formula & space group & functional & remark & calculated excess of the least direct gap over the band gap in TASK [eV] \\
\hline
Rb$_{3}$CuO$_{2}$ & P2$_{1}$/c & TASK & - & 0.01 \\
MgSn$_{2}$O$_{5}$ & Cmcm & TASK & - & 0.14 \\
ZnPdPt$_{2}$O$_{6}$ & Cmmm & TASK & - & 0.02 \\
S$_{8}$O & Pca2$_{1}$ & TASK & - & 0.08 \\
CdGeP$_{2}$ chalcopyrite & - & TASK & - & 0.00 \\
ordered In$_{0.75}$Al$_{0.25}$P & I$\bar{4}$2m & TASK & - & 0.00 \\
Sr$_{2}$Sc$_{2}$(B$_{2}$O$_{5}$)(BO$_{3}$)$_{2}$ & P$\bar{1}$ & TASK & - & 0.06 \\
B-type Y$_{2}$O$_{3}$ & - & TASK & - & 0.19 \\
KCuO & I4/mmm & TASK & - & 0.07 \\
Ruddlesden-Popper Ca$_{4}$Ti$_{3}$O$_{10}$ & - & TASK & - & 0.04 \\
MgZnSnO$_{4}$ & Imma & TASK & - & 0.00 \\
NaCa$_{2}$Si$_{3}$O$_{8}$(OH) & P$\bar{1}$ & TASK & - & 0.02 \\
MgCdSi$_{2}$P$_{4}$ & I$\bar{4}$ & TASK & - & 0.00 \\
Ba$_{2}$TiO$_{4}$ & I4/mmm & TASK & - & 0.21 \\
Ag$_{2}$MgSiS$_{4}$ & Pc & TASK & - & 0.11 \\
CaBe2N2 & P-3m1 & TASK & - & 1.08 \\
KCuO$_{2}$ & Cmcm & TASK & - & 0.41 \\
Ho$_{3}$ScO$_{6}$ & R$\bar{3}$ & TASK & 4f levels left out & 0.00 \\
perovskite SrGeO$_{3}$ & - & TASK & - & 0.80 \\
La2CrO6 & C2/c & TASK & - & 0.00 \\
wolframite-type ScTaO$_{4}$ & - & TASK & - & 0.00 \\
CuAlTe2 & I-42d & TASK & - & 0.04 \\
ordered Ga$_{0.75}$Al$_{0.25}$P & I$\bar{4}$2m & TASK & - & 0.12 \\
SrTiSi$_{2}$O$_{7}$ & Cmcm & TASK & - & 0.05 \\